Computed values

crystal, case, method, lattice thermal conductivity in its best direction at 300 K by the Boltzmann equation in a learned potential [W/(m K)], lattice thermal conductivity in its worst direction at 300 K by the Boltzmann equation in a learned potential [W/(m K)], ratio of the best direction's lattice thermal conductivity to the worst's at 300 K by the Boltzmann equation in a learned potential, mean lattice thermal conductivity with one isotope of each element at 300 K by the Boltzmann equation in a learned potential [W/(m K)], "mean width of the phonons, as a share of their frequency, at 300 K by the Boltzmann equation in a learned potential [%]", free path beyond which half of the heat is carried at 300 K by the Boltzmann equation in a learned potential [nm]
rutile HfO₂, temperature: 300, PET-OMAD, 25.76, 17.11, 1.51, 20.09, 1.7, 31.4